Crystal & Case & Method & Remark & Gas-phase electronic part of the Gibbs energy barrier at 25 °C [kJ/mol] & Continuum solvation part of the Gibbs energy barrier at 25 °C [kJ/mol] & Zero-point part of the Gibbs energy barrier at 25 °C [kJ/mol] & Thermal enthalpy part of the Gibbs energy barrier at 25 °C [kJ/mol] & Entropic (-TΔS) part of the Gibbs energy barrier at 25 °C [kJ/mol] \\
\hline
aqueous Si–N bond cleavage by H₃PO₄ at a SiH-NH corner site of the Si₄(NH)₆ cage model of silicon nitride (other corners H-terminated) & direct mechanism with no adduct intermediate, 3 additional explicit waters, etchant concentration 1 mol/L & ωB97M-V/SMD//B3LYP-D4 & this method missed its lab check; ωB97M-V's Si-N barriers are far below those from measured etch rates & -7.0 & 19.4 & -3.8 & -5.2 & 12.2 \\
aqueous HF/acetic acid etch step that breaks the Si-O bond of the SiO₂ model cluster Si(OH)F₂-OSiH₃ & with 3 extra water molecules treated explicitly, 1 mol L⁻¹ preassembled etchant, via an associative pathway & ωB97M-V/SMD//B3LYP-D4 & this method missed its lab check & 15.8 & -43.3 & 6.8 & -2.3 & 60.4 \\